r²SCAN gives an O vacancy holding one H in amorphous Ga-Sn-Zn oxide (Ga:Sn:Zn = 1:2:4) (mean over sites) (remark: a learned potential made the glass; not checked against measurements; leaves out levels buried in the valence band, so may be too shallow; some of its traps are shallow in r2SCAN, and may ionise in a larger cell) an occupied Kohn–Sham defect level relative to the CBM, q = -1 of -0.45 eV.
RPBE//rev-vdW-DF2 predicts that the Si3H8* → SiH3SiH2* + SiH3* step on a mixed Ru/Si-terminated CsCl-type RuSi(110) slab carrying 14.4 extra Si atoms per nm² (0.97 nm² cell) (remark: not checked against measurements; the surface itself rearranges) has a ΔE_rxn (species adsorbed separately) of -0.64 eV.
r2SCAN+rVV10 predicts that the band of the skeletal bend at CH bonded to two C and Ru (mixed with the bend of CH bonded to two C and Ru; skeletal bend at Ru bonded to four Al and five C; the higher in wavenumber of 2 such; 2 modes per cell) at the reacting site after the step RuCp2 → Ru(C5H5)* + C5H5* on bare Al(111) (1.1 nm² cell) (remark: such values missed their lab check in r2SCAN+rVV10; the product may have lower forms) has a harmonic band position averaged over modes with intensities as weights of 828 cm^-1.
PBEsol predicts that F diffusion along the coincidence interface of Rh(111) with N-terminated WC-type TaN(0001) (matched at 16:13 surface cells, rotated by 13.9°, TaN strained by 1.5% and 1.5%) (remark: the same calculation in r2SCAN missed its lab check; an idealized interface; some host atoms leave their sites in the lowest form; the defect probably lies lower away from the interface) has an energy penalty for interstitial occupancy by F relative to its most stable state there of 2.21 eV.
r²SCAN predicts that a Cd-for-Si substitution (Cd_Si) in orthorhombic CN4Si2 (Aea2) has an unpaired electron count at charge -1 of 1, an unpaired electron count at charge -2 of 0.0 and an unpaired electron count at charge -4 of 0.0.
PBEsol (partly with r2SCAN force constants) + T-matrix and Boltzmann transport gives a Hf-for-Zn substitution (Hf_Zn) in rhombohedral GaInO4Zn (R3m) (ordered model, charge +2, no free-carrier scattering, 1e20 defects/cm³) (remark: the same calculation in r2SCAN missed its lab check on dopants that give free carriers; the real, disordered material conducts heat much less well) a mode-averaged phonon scattering rate at 1.5 THz due solely to defect-induced mass disorder of 3.8 ns⁻¹.
rev-vdW-DF2//r2SCAN+rVV10 predicts that the reaction NH2N(CH3)2(g) → NH2* + N(CH3)2* (dissociative adsorption; NH2 goes to the In rest atom and N(CH3)2 to the In adatom) at an adatom and the nearest rest atom (bare In and bare In) on clean InN(0001)-2×2 with In adatoms (1.30 nm² cell) (remark: not checked against measurements; its electronic state is in doubt) has a reaction energy from separated reactants to product of -2.41 eV.
ωB97M-V/C-PCM//B3LYP-D4 predicts that the aqueous cleavage of the Si-Ge bond of SiH(GeH3)(OH)-GeH3 (a cluster model of SiGe) by water (helped by H3PO4) (3 further explicit waters, etchant at 1 mol/L, direct path with no adduct) (remark: this method missed its lab check; the change with temperature is unreliable; ωB97M-V's barriers for Ge and SiGe are far above those from measured etch rates) has a log10 of the pseudo-first-order Eyring rate constant per bond in s⁻¹ at 80 °C and 1 mol/L etchant of -3.9 and a log10 of the pseudo-first-order Eyring rate constant per bond in s⁻¹ at 160 °C and 1 mol/L etchant of -2.8.
rev-vdW-DF2//r2SCAN+rVV10 gives the reaction SiH2(NEt2)2 → SiH2(NEt2)* + NEt2* (dissociative adsorption) on fully dehydroxylated α-quartz SiO2(0001) surface terminated by siloxane bridges (1.44 nm² cell) (remark: not checked against measurements) a ΔE_ads of the pre-reaction complex (negative when bound) of -0.55 eV.
RPBE//rev-vdW-DF2 gives the reaction MoF5(g) + 17/12 Si3H8(g) → MoSi2(s) + 1/4 SiF4(g) + 2 SiF2(g) + 17/3 H2(g) (remark: this method missed its lab check, putting depositions too far uphill) a ΔE_elec of reaction of -3.94 eV, a ΔrG at 200 °C, pi = 1 bar for every gas of -6.96 eV, a ΔrG at 300 °C, pi = 1 bar for every gas of -7.52 eV and a ΔrG at 400 °C, pi = 1 bar for every gas of -8.08 eV.
HISS gives a single oxygen vacancy near the interface between (100)-oriented orthorhombic Hf0.5Zr0.5O2 and the amorphous Al2O3 beneath it (1.0 Å into the amorphous Al2O3 from interface 2, at a site bonded to 2 Al + 1 Zr) (remark: one site in one model; the same calculation in HSE06 missed its lab check) a thermodynamic transition level (+1/0) with respect to the valence band maximum of orthorhombic Hf0.5Zr0.5O2 of 4.50 eV.
RPBE predicts that a regular Si-Si bond near the SiO2/Si(001) interface (model 2) (1.9 Å into the Si from interface 1, total charge 0, reaction: Si-Si + HCl → Si-Cl + H-Si) (remark: one path at one site in one model; not checked against measurements) has an energy barrier from the initial state to the transition state of 0.75 eV, an energy of the transition state relative to the final state of 1.26 eV and a total-energy change from initial to final state of -0.51 eV.